Calculated properties

bare Cu(111) surface, HfCl4 adsorbed on a full inhibitor layer of HCOOH (bound by HCOOH → CHO2* + ½ H2; 6.7 per nm²), less one molecule per cell,, 1.48 nm² periodic slab model; transition-state theory on optB88-vdW//r²SCAN+rVV10 (remark: not checked against measurements; with estimated vibrations); Arrhenius activation energy of molecular desorption (250 °C) 2.02 eV; log10 of the rate constant of molecular desorption in s⁻¹ (150 °C) -7.3; log10 of the rate constant of molecular desorption in s⁻¹ (250 °C) -2.7; log10 of the rate constant of molecular desorption in s⁻¹ (350 °C) 0.5
gaseous tris(N,N'-diisopropylformamidinato)indium (In(iPr-fmd)3), C atom (bonded to H, N and 2 C; one of 6 alike), in the isolated-molecule limit; r²SCAN ΔSCF on r²SCAN+rVV10 geometries (remark: its lab check passed, but lacked some of these elements); core-level C 1s binding energy (from the vacuum level, calibrated to one measured line) 290.88 eV; core-level C 1s binding-energy shift (relative to C bonded to 4 H in gaseous CH4) 0.04 eV; initial-state part of the C 1s shift (relative to C bonded to 4 H in gaseous CH4) 1.36 eV; final-state (screening) part of the C 1s shift (relative to C bonded to 4 H in gaseous CH4) -1.32 eV
wurtzite-structure Ga$_{0.75}$Sc$_{0.25}$N with 2.08% of its cation sites occupied by Lu, relaxed lattice parameters and positions (zero stress), one Ga$_{35}$Sc$_{12}$LuN$_{48}$ SQS, no configurational averaging; r²SCAN+rVV10 (remark: not checked against measurements); longitudinal sound speed along c at open circuit 7.18 km/s
a-InGaZnO (In:Ga:Zn = 2:1:1) with one O atom replaced by N, oxygen site, original nearest neighbors: Zn 1.98 Å, In 2.07 Å, In 2.15 Å, In 2.28 Å; DD-PBE0 (remark: a learned potential made the glass; not checked against measurements, and a related check on crystals missed; one site in one model); reaction energy of filling the O vacancy (negative if favourable) (from ½N2, charge 0 when empty and -1 when filled, Fermi level at the conduction band minimum) 0.91 eV; reaction energy of filling the O vacancy (negative if favourable) (from ½N2, charge +2 when empty and -1 when filled, Fermi level at the conduction band minimum) -0.14 eV
Cl-substituted SnO$_{2}$ (P42/mnm, 1.04% of the O sublattice, dopant concentration 5.7×10²⁰ cm⁻³), host at its undoped r2SCAN lattice constants, regularly spaced neutral dopants with local mm2 symmetry, without spin-orbit effects; r2SCAN meta-GGA (remark: the same calculation in HSE06 missed its lab check; another form is close in energy, and other methods may prefer it); calculated change in the band gap (undoped host with as many electrons in jellium) -0.003 eV; rise of the absorption edge (undoped host with as many electrons in jellium) 1.026 eV; optical effective mass (undoped host with as many electrons in jellium) 0.344 m_e; unscreened plasma energy (undoped host with as many electrons in jellium) 1.52 eV
gas-phase ion-pair formation e⁻ + AlCl2(dmae) → AlCl2⁻ + dmae⁺ (rearranged) + e⁻, dmae: 2-dimethylaminoethoxo; r²SCAN-D4//ωB97X-D3(BJ) (remark: not checked against measurements); thermochemical threshold energy at 0 K 8.80 eV
Br-exchanged Si(100)-(2×1):H (one H per dimer atom) with 0.8 H per nm² converted to Br, reaction H(surface) + 1/2 Br2(g) → Br(surface) + 1/2 H2(g), in-plane supercell area: 1.18 nm2; RPBE//r²SCAN+rVV10 (remark: r2SCAN+rVV10 missed its lab check on metals); mean reaction energy (from zero up to this coverage) -1.17 eV
monoclinic (P21/c) ZrO2 with Al on 6.25% of the cation sites, Gd on 6.25% of the cation sites and compensating vacancies on 3.12% of the O sites, stress-free, one quasi-random Zr28Al2Gd2O62 cell; r2SCAN meta-GGA (remark: not checked against measurements); shortest edge of the pseudocubic cell 5.168 Å; middle edge of the pseudocubic cell 5.191 Å; longest edge of the pseudocubic cell 5.360 Å
monoclinic hafnium oxide (No. 14), vanadium substitutional on Hf, defect charge +1, excluding free-carrier scattering, n$_{def}$ = 1×10²⁰ cm⁻³, cell with a < b < c; HSE06 (partly with r²SCAN force constants) + T-matrix and Boltzmann transport (remark: the same calculation in r2SCAN missed its lab check on dopants that give free carriers; the defect's scattering is probably a little low; the host's anharmonic force constants fit less well than usual); lattice thermal conductivity at 300 K (along a) 9.84 W/(m K); lattice thermal conductivity at 300 K (along b) 10.4 W/(m K); lattice thermal conductivity at 300 K (perpendicular to a and b) 8.72 W/(m K)
clean Si0.25Ge0.75(001)-2×1, reaction PH3(g) → PH2* + H* (dissociative adsorption) at the two atoms of one dimer (bare Si and bare Si), 2.51 nm² cell; transition-state theory on RPBE//r²SCAN+rVV10 (remark: r2SCAN+rVV10 missed its lab check on barriers; one random arrangement of the alloy); log10 of the rate of crossing the barrier in s⁻¹ (from the gas at 1 Torr, per free site, 400 °C) 1.7; log10 of the rate of crossing the barrier in s⁻¹ (from the gas at 1 Torr, per free site, 500 °C) 1.8; log10 of the rate constant of crossing the barrier in s⁻¹ (from the adsorbed state, 300 °C) 6.9; log10 of the rate constant of crossing the barrier in s⁻¹ (from the adsorbed state, 400 °C) 7.8; log10 of the rate constant of crossing the barrier in s⁻¹ (from the adsorbed state, 500 °C) 8.4
gold (No. 225), Hf_Au at the (111) intrinsic stacking fault; r²SCAN (VASP) (remark: this method missed its lab check); change in the fault energy per 1% of sites (estimated for a dilute random solution) 2.6 mJ/m²
water attack on a Si(OH)$_{3}$-C(SiH$_{3}$)$_{3}$ cluster representing SiC or SiCO with Si–C bond rupture in aqueous medium, 3 additional explicit water molecules, pure water, direct pathway without an adduct; ωB97M-V/SMD//B3LYP-D4 (remark: this method missed its lab check); Gibbs energy of the reactant complex relative to the separated reactants (25 °C) 8.9 kJ/mol; Gibbs energy of the transition state relative to the separated reactants (Si-O forms, Si-C breaks and 4 H transfers, 25 °C) 126.4 kJ/mol; Gibbs energy of the product complex relative to the separated reactants (25 °C) -58.3 kJ/mol
silica, lattice Si atom given an initial recoil energy, α-quartz structure, bonded to 4 O, 180-atom cell at 0 K, kicked about 3° off the line of one of its bonds, away from that neighbour, 66° from pointing at a bonded neighbour, 68° from the c axis, on a line that passes 1.4 Å from the Si atom 4.7 Å ahead, one trajectory after a recoil of 39.1 eV; r²SCAN molecular dynamics; kinetic energy of the struck atom (at 3.43 fs) 35.63 eV; kinetic energy of the struck atom (at 4.83 fs) 34.03 eV; kinetic energy of the struck atom (at 7.72 fs) 31.39 eV; kinetic energy of the struck atom (at 10.74 fs) 28.08 eV; kinetic energy of the struck atom (at 16.43 fs) 21.02 eV; kinetic energy of the struck atom (at 25.1 fs) 12.03 eV
P21/c monoclinic phase of Hf$_{0.5}$Zr$_{0.5}$O$_{2}$ with Ba dopants at 3.12% of cation sites and charge-neutralizing O vacancies at 1.56% of sites, Zr$_{16}$Hf$_{15}$BaO$_{63}$ SQS supercell, one configuration, matched to the polar phase's (111) plane at +3% biaxial strain, own lowest-energy orientation; r²SCAN+rVV10; mean Born effective charge of Ba 2.88 e; mean Born effective charge of Hf 5.19 e; mean Born effective charge of Zr 5.25 e; mean Born effective charge of O -2.61 e
Ta$_{5}$N$_{6}$ (No. 193), r2SCAN-relaxed structure; r²SCAN + spin-orbit coupling + Boltzmann transport with a constant mean free path (remark: not checked against measurements); transverse orbital magnetoresistance Δρ/ρ (averaged over three axes, with field times mean free path at 100 T nm) 1.9 %; transverse orbital magnetoresistance Δρ/ρ (averaged over three axes, with field times mean free path at 1000 T nm) 49 %; longitudinal orbital magnetoresistance Δρ/ρ (averaged over three axes, with field times mean free path at 100 T nm) 0.54 %; longitudinal orbital magnetoresistance Δρ/ρ (averaged over three axes, with field times mean free path at 1000 T nm) 13 %
amorphous InGaO_x (In/Ga = 3/1), Ga atom (bonded to 5 O; 2.86 Å from the defect) at interstitial H (charge +1; as a hydroxyl; nearest metals In at 2.8 Å, Ga at 2.9 Å, In at 2.9 Å, In at 3.1 Å and In at 3.1 Å); HSE06 on r²SCAN geometries (remark: such values missed their lab check; a learned potential made the glass; includes a lasting rearrangement of the glass); quadrupole coupling C_Q of ⁷¹Ga 7.9 MHz
a-Al$_{2}$O$_{3}$ slab with 7.2 surface OH per nm², reaction O-H* + Ru(EtCp)2 → O-Ru(EtCp)* + EtCpH (Ru(EtCp)2 = bis(ethylcyclopentadienyl)ruthenium) at a full inhibitor layer of (dimethylamino)trimethylsilane (bound by SiMe3(NMe2) + H* → SiC3H9* + C2H7N; 2.7 per nm²), less one molecule per cell,, 1.11 nm² periodic slab model; optB88-vdW//r²SCAN+rVV10 (remark: not checked against measurements; an unconfirmed saddle; one patch of a glass that a learned potential made; the slab has a lower form); transition-state energy (relative to the separated reactants) 1.54 eV; activation barrier (from the adsorbed state) 2.76 eV; shift of the transition-state energy by the inhibitor (inhibited less uninhibited surface, each at its best site) 1.01 eV
R3m-phase InGaZnO$_{4}$ doped on the O site at F/(F + O) = 2.78 at.% (1.4×10²¹ F atoms/cm³), crystal with Ga and Zn in separate layers, periodic array of neutral dopants, site beside 1 Ga and 3 Zn, at the undoped r2SCAN lattice, site symmetry m, no spin-orbit coupling; r2SCAN meta-GGA (remark: not checked against measurements; another form is close in energy, and other methods may prefer it); shift of the valence band edge on doping (aligned at the host's cores) -0.109 eV; spectral weight kept by the valence band edge 85 %; share of the valence band edge on F 0.4 %; shift of the conduction band edge on doping (aligned at the host's cores) -0.083 eV; spectral weight kept by the conduction band edge 99 %; share of the conduction band edge on F 0.4 %
gas-phase reaction Ti(OtBu)4 + HF → TiF(OtBu)3 + tBuOH; transition-state theory on r²SCAN-D4//PBE0-D3(BJ) (remark: not checked against measurements; the reactants first form a complex; the barrier from the reactants' complex may be much higher); log10 of the rate per molecule in s⁻¹ under 100 Pa of the co-reactant (200 °C) 5.3; log10 of the rate per molecule in s⁻¹ under 100 Pa of the co-reactant (300 °C) 4.7; log10 of the rate per molecule in s⁻¹ under 100 Pa of the co-reactant (400 °C) 4.2
amorphous InZnO_x (In/Zn = 1/3), O atom (neighbours Zn at 1.93 Å (which has 3 O), Zn at 2.02 Å (4 O), Zn at 2.05 Å (4 O), In at 2.09 Å (5 O); 2.41 Å from the defect) at interstitial H (charge 0; as H on metal; nearest metals Zn at 1.7 Å, Zn at 1.8 Å, Zn at 2.5 Å, Zn at 2.8 Å and Zn at 2.8 Å); HSE06 on r²SCAN geometries (remark: a learned potential made the glass; the structure isn't a minimum in HSE06; this form is never the stable one in HSE06); isotropic ¹⁷O hyperfine coupling -18.9 MHz; principal ¹⁷O hyperfine value (smallest in size) -4.9 MHz; principal ¹⁷O hyperfine value (middle in size) -5.0 MHz; principal ¹⁷O hyperfine value (largest in size) -46.9 MHz
H-terminated Si$_{0.5}$Ge$_{0.5}$(100)-(2×1) with one H per dimer atom, etch step (*Ge)2(*SiH)GeH + O(g) → (*Ge)2(*SiH)Ge• + OH(g) (O• taking H), lateral cell size: 1.22 nm²; r²SCAN+rVV10 (remark: this method missed its lab check on barriers; a spin crossing wasn't calculated; no saddle was found; one random arrangement of the alloy; semilocal DFT tends to lower or remove radicals' barriers); activation barrier (from the start of the path) 0.00 eV
BaZnPb (P63/mmc), r2SCAN structure; r²SCAN + spin-orbit coupling + Boltzmann transport with a constant relaxation time (remark: the same calculation in r2SCAN missed its lab check on Hall coefficients for a constant mean free path; a component's sign depends on the scattering that is assumed; so anisotropic that a polycrystal's value can lie far from the mean); ordinary weak-field Hall coefficient at 295 K (negative if electron-like) (field along a) 12.0 ×10⁻¹⁰ m³/C; ordinary weak-field Hall coefficient at 295 K (negative if electron-like) (field along c) -168 ×10⁻¹⁰ m³/C; ordinary weak-field Hall coefficient at 295 K (negative if electron-like) (averaged over directions) -48.1 ×10⁻¹⁰ m³/C
electron-impact fragmentation of Mg(CF$_{3}$)$_{2}$ gas into the positive ion Mg(CF$_{3}$)⁺ and the negative ion CF$_{3}$⁻; PBE0-D3(BJ)//ωB97X-D3(BJ) (remark: not checked against measurements); thermochemical threshold energy at 0 K 8.58 eV
polar orthorhombic HfO$_{2}$ (space group 29) with cation-site In at 18.8% and compensating O vacancies on 4.69% of the O sublattice, stress-free boundary conditions, one quasirandom Hf$_{26}$In$_{6}$O$_{61}$ simulation cell, whole-cell polarization switching that swaps polar and spacer layers; HSE06 on r²SCAN+rVV10 geometries (remark: not checked against measurements); switching barrier 48.1 meV per formula unit